We ran rev-vdW-DF2 on r2SCAN+rVV10 geometries on one niobium atom on an unsupported, defect-free monolayer of 1H-WSe₂ (remark: the same calculation in r2SCAN+rVV10 missed its lab check; a lower state that displaces an atom of the sheet isn't counted) and found that its binding energy (at its deepest site, against the free atom, positive if bound) is 2.53 eV.
We ran rev-vdW-DF2 on r2SCAN+rVV10 geometries on one S atom on free-standing graphene with a divacancy (remark: barely checked against measurements) and found that its binding energy (at its deepest site, against the free atom, positive if bound) is 5.70 eV.